{"formula": "LiCu3Mn5O12", "sg": "#24", "xc": "HSE06 hybrid DFT", "density [g/cm³]": 5.28, "energy above the lowest-energy combination of other phases [meV/atom]": 82}
{"formula": "YGeF7", "sg": "Pmmn", "xc": "r²SCAN+rVV10", "density [g/cm³]": 4.64, "cohesive energy (E_coh) [eV per atom]": 5.05}
{"formula": "Cr2Mn2Ir3Pt", "sg": "#25", "xc": "r2SCAN meta-GGA", "density [g/cm³]": 14.74, "energy above the lowest-energy combination of other phases [meV/atom]": 49, "cohesive energy (E_coh) [eV per atom]": 5.44, "DOS at E_F [per eV per atom]": 0.62}
{"formula": "Mg4Co8Si16O39(CN)F9", "sg": "#1", "xc": "r²SCAN+U+rVV10", "density [g/cm³]": 2.83}
{"formula": "RhIr2S5", "sg": "#2", "xc": "r²SCAN+rVV10", "density [g/cm³]": 8.56, "cohesive energy (E_coh) [eV per atom]": 5.00, "DOS at E_F [per eV per atom]": 0.363}
{"formula": "ScTiSbO6", "sg": "#150", "xc": "r²SCAN+rVV10", "density [g/cm³]": 5.25, "cohesive energy (E_coh) [eV per atom]": 6.03}
{"formula": "TiSnSi", "sg": "#43", "xc": "r2SCAN meta-GGA", "density [g/cm³]": 6.17, "energy above the lowest-energy combination of other phases [meV/atom]": 303, "cohesive energy (E_coh) [eV per atom]": 4.43, "DOS at E_F [per eV per atom]": 0.35}
{"formula": "V4Mo9N14", "sg": "P63/m", "xc": "r2SCAN meta-GGA", "density [g/cm³]": 7.96, "energy above the lowest-energy combination of other phases [meV/atom]": 41, "cohesive energy (E_coh) [eV per atom]": 5.82, "DOS at E_F [per eV per atom]": 0.22}
{"formula": "Zr3B2P8O24F10", "sg": "P-1", "xc": "r²SCAN+rVV10", "density [g/cm³]": 2.94, "energy above the lowest-energy combination of other phases [meV/atom]": 30, "cohesive energy (E_coh) [eV per atom]": 5.76}
{"formula": "InReS3", "sg": "#146", "xc": "r²SCAN+rVV10", "density [g/cm³]": 5.35, "energy above the lowest-energy combination of other phases [meV/atom]": 156, "cohesive energy (E_coh) [eV per atom]": 4.51}
{"formula": "calcium metavanadate", "sg": "#64", "xc": "r²SCAN+rVV10", "density [g/cm³]": 3.09, "energy above the lowest-energy combination of other phases [meV/atom]": 10, "cohesive energy (E_coh) [eV per atom]": 6.06}
{"formula": "WFe2P", "sg": "#121", "xc": "r2SCAN meta-GGA", "density [g/cm³]": 10.65, "cohesive energy (E_coh) [eV per atom]": 5.32, "DOS at E_F [per eV per atom]": 0.64}
{"formula": "PtTi2Te4", "sg": "#166", "xc": "r²SCAN+rVV10", "density [g/cm³]": 7.40, "energy above the lowest-energy combination of other phases [meV/atom]": 208, "cohesive energy (E_coh) [eV per atom]": 4.30, "DOS at E_F [per eV per atom]": 0.44}
{"formula": "Mn2Zn3Sb4", "sg": "#8", "xc": "r²SCAN+rVV10", "density [g/cm³]": 6.46, "energy above the lowest-energy combination of other phases [meV/atom]": 52, "cohesive energy (E_coh) [eV per atom]": 2.65, "DOS at E_F [per eV per atom]": 0.27}
{"formula": "TiMo3N4", "sg": "P-3m1", "xc": "r2SCAN meta-GGA", "density [g/cm³]": 8.22, "cohesive energy (E_coh) [eV per atom]": 5.90, "DOS at E_F [per eV per atom]": 0.44}
{"formula": "Nb2SiO5", "sg": "#2", "xc": "r2SCAN meta-GGA", "density [g/cm³]": 5.49, "energy above the lowest-energy combination of other phases [meV/atom]": 73, "cohesive energy (E_coh) [eV per atom]": 6.64}
{"formula": "BaPd3Si5", "sg": "#38", "xc": "r2SCAN meta-GGA", "density [g/cm³]": 5.85, "energy above the lowest-energy combination of other phases [meV/atom]": 206, "cohesive energy (E_coh) [eV per atom]": 4.52, "DOS at E_F [per eV per atom]": 0.46}
{"formula": "Nb3Pd4C3", "sg": "#143", "xc": "r2SCAN meta-GGA", "density [g/cm³]": 9.55, "energy above the lowest-energy combination of other phases [meV/atom]": 160, "cohesive energy (E_coh) [eV per atom]": 6.15, "DOS at E_F [per eV per atom]": 0.53}
{"formula": "Y2MoN3", "sg": "P21/m", "xc": "r2SCAN meta-GGA", "density [g/cm³]": 6.82, "energy above the lowest-energy combination of other phases [meV/atom]": 58, "cohesive energy (E_coh) [eV per atom]": 6.18, "DOS at E_F [per eV per atom]": 0.13}
{"formula": "Cu3O4", "sg": "#2", "xc": "r²SCAN+rVV10", "density [g/cm³]": 5.57, "cohesive energy (E_coh) [eV per atom]": 4.03, "DOS at E_F [per eV per atom]": 0.143}
{"formula": "Rh2Pd3Bi4", "sg": "#25", "xc": "r²SCAN+rVV10", "density [g/cm³]": 12.30, "energy above the lowest-energy combination of other phases [meV/atom]": 10, "cohesive energy (E_coh) [eV per atom]": 4.15, "DOS at E_F [per eV per atom]": 0.52}
{"formula": "Zn5FeScO8", "sg": "#160", "xc": "r²SCAN+U", "density [g/cm³]": 5.27, "energy above the lowest-energy combination of other phases [meV/atom]": 15}
{"formula": "Ga3Te2", "sg": "#164", "xc": "r²SCAN+rVV10", "density [g/cm³]": 5.45, "energy above the lowest-energy combination of other phases [meV/atom]": 67, "cohesive energy (E_coh) [eV per atom]": 3.09, "DOS at E_F [per eV per atom]": 0.12}
{"formula": "α-Ti", "sg": "P63/mmc", "case": "no spin", "xc": "r2SCAN meta-GGA", "density [g/cm³]": 4.59, "cohesive energy (E_coh) [eV per atom]": 4.67, "DOS at E_F [per eV per atom]": 0.811, "measured": "Ti (P63/mmc): cohesive energy = 4.87 eV per atom (heat of atomization); Ti (α, hexagonal, P63/mmc): density = 4.5 g/cm³"}
{"formula": "Hg3Cd2Te5", "sg": "I-4m2", "xc": "r²SCAN+rVV10", "density [g/cm³]": 7.01, "energy above the lowest-energy combination of other phases [meV/atom]": 3, "cohesive energy (E_coh) [eV per atom]": 2.04}
{"formula": "Cu3GaO6", "sg": "#12", "xc": "r2SCAN meta-GGA", "density [g/cm³]": 5.81, "energy above the lowest-energy combination of other phases [meV/atom]": 151, "cohesive energy (E_coh) [eV per atom]": 4.00}
{"formula": "Cu3VO6", "sg": "#2", "xc": "r²SCAN+rVV10", "density [g/cm³]": 5.35, "energy above the lowest-energy combination of other phases [meV/atom]": 6, "cohesive energy (E_coh) [eV per atom]": 4.82}
{"formula": "SrCuIn5", "sg": "I4mm", "xc": "r2SCAN meta-GGA", "density [g/cm³]": 6.72, "energy above the lowest-energy combination of other phases [meV/atom]": 14, "cohesive energy (E_coh) [eV per atom]": 2.82, "DOS at E_F [per eV per atom]": 0.26}
{"formula": "Al2IrO6", "sg": "#162", "xc": "r²SCAN+rVV10", "density [g/cm³]": 5.92, "energy above the lowest-energy combination of other phases [meV/atom]": 276, "cohesive energy (E_coh) [eV per atom]": 5.52}
{"formula": "Bi2Ge2Se5", "sg": "#164", "xc": "r²SCAN+D4", "density [g/cm³]": 6.61, "DOS at E_F [per eV per atom]": 0.114}
{"formula": "Mn3TiN3", "sg": "#129", "xc": "r2SCAN meta-GGA", "density [g/cm³]": 5.90, "energy above the lowest-energy combination of other phases [meV/atom]": 55, "cohesive energy (E_coh) [eV per atom]": 5.02, "DOS at E_F [per eV per atom]": 0.42}
{"formula": "CdAt2", "sg": "#137", "xc": "r²SCAN+rVV10", "density [g/cm³]": 6.77}